Within r²SCAN+rVV10, EtOH adsorbed on fluorinated bixbyite In2O3(111), with 10.1 F per nm² (0.56 intact molecules per nm²) (remark: one of several forms of this termination; a bond of the surface opens) is found to have a shortest adsorbate–surface O–In distance of 2.17 Å, a shortest O-H···F hydrogen bond length, from adsorbate H to acceptor F of 1.58 Å, a largest-magnitude change in O-H bond length on adsorption (signed) of 0.037 Å and a largest-magnitude change in C-O bond length on adsorption (signed) of 0.020 Å.